## 4H-SiC (space group P63mc), B on Si's site next to Be on Si's site, 4H polytype, charge -1, C1 symmetry, local vibrational mode: the 3rd highest of 3, mostly of atoms other than the defect's B and Be, in a phonon gap
DFT (r2SCAN) results
remark: its lab check passed, but had no case like this
Δν_harm (¹²C→¹³C, one C at 1.80 Å from defect Be): -10.6 cm-1